Computed values

LAK predicts that C14 YOs2 in P63/mmc (remark: not checked against measurements; the lattice has imaginary phonons at 295 K in one or more functionals) has a Fermi surface area summed over both spins of 28.7 Å⁻², a mean Fermi velocity of 3.52 ×10⁵ m/s and a density of states at the Fermi level of 1.07 states/(eV atom).